Simulation summary

Q: What does HSE06 on r2SCAN geometries give for an O atom (bonded to 1 In, 1 Ga and 2 Zn; 3.08 Å from the defect) at an O vacancy holding one H (charge +1; as H on metal; the missing O was bonded to 2 In, 1 Ga and 1 Zn; nearest metals Ga at 1.7 Å, Zn at 2.0 Å, In at 2.6 Å, In at 2.9 Å and Ga at 3.2 Å) in amorphous InGaZnO4 of low density (5.53 g/cm³) (remark: such values missed their lab check; a learned potential made the glass; the sign means little, as η is near 1)?
A: The ¹⁷O quadrupolar coupling constant C_Q is 1.43 MHz.

Task: estimate the r2SCAN meta-GGA result for an O atom (bonded to 2 In and 1 Zn; 3.03 Å from the defect) at an O vacancy holding one H (charge -1; as H on metal; the missing O was bonded to 4 In; nearest metals In at 1.9 Å, In at 2.4 Å, In at 2.7 Å, In at 2.9 Å and In at 3.5 Å) in amorphous In-Ga-Zn oxide (In:Ga:Zn = 2:1:1) (remark: such values missed their lab check; a learned potential made the glass; it may ionize in a larger cell; metals trap two of the electrons, and in HSE06 such forms are almost never as stable as charge +1).
Answer: ¹⁷O quadrupolar coupling constant C_Q 4.67 MHz and electric field gradient asymmetry parameter 0.27